Simulation summary

At the r2SCAN level, Ag$_{2}$In$_{2}$Se$_{3}$S [Pc] shows a mean electron mass of 0.09 electron masses.
According to r2SCAN+D3(BJ), InAl2Ga3Se5S [Cm] (remark: doubtful) has a mean electron mass of 0.40 electron masses.
According to mBEEF, MoW$_{3}$Os$_{2}$Te$_{8}$ [P1] has a mean electron mass of 0.73 electron masses.
According to HSE06, RbMgP [P4/nmm] has a mean electron mass of 0.20 electron masses.
According to LDA, BaSrNiMoO$_{6}$ [F$\bar{4}$3m] (remark: doubtful) has a mean electron mass of 0.55 electron masses.
At the LDA (VWN) level, Fr$_{3}$OI [P6$_{3}$/mmc] shows a mean electron mass of 0.24 electron masses.
According to r2SCAN+SOC, SrLaAgSe$_{3}$ [P2$_{1}$/m] has a mean electron mass of 0.54 electron masses.
At the r2SCAN+D4 level, Rb$_{2}$CdZn$_{2}$S$_{4}$ [C2/m] shows a mean electron mass of 0.27 electron masses.
According to r2SCAN, ZnCdIn$_{2}$Ga$_{2}$Se$_{4}$Te$_{4}$ [C2] has a mean electron mass of 0.17 electron masses.
According to HSEsol, CsRbPdSe$_{2}$ [C2/m] has a mean electron mass of 0.71 electron masses.
According to r2SCAN, Zn$_{3}$CoTe$_{4}$O$_{12}$ [P$\bar{1}$] (remark: doubtful) has a mean electron mass of 8.72 electron masses.
At the HSE06+D3 level, a nanosheet of YSI [Pmmn] (layer count 1) (remark: doubtful) shows a mean electron mass of 0.54 electron masses.
At the PBEsol level, SnBiAs$_{3}$S$_{7}$ [Cm] shows a mean electron mass of 0.24 electron masses.
At the r2SCAN level, BiSbOS$_{2}$ [Cmc2$_{1}$] shows a mean electron mass of 0.38 electron masses.
At the r2SCAN+D3(BJ) level, K$_{4}$InBrCl$_{4}$ [Cm] (remark: doubtful) shows a mean electron mass of 0.67 electron masses.
According to r2SCAN, CaLaAgTe$_{3}$ [Cmcm] has a mean electron mass of 0.77 electron masses.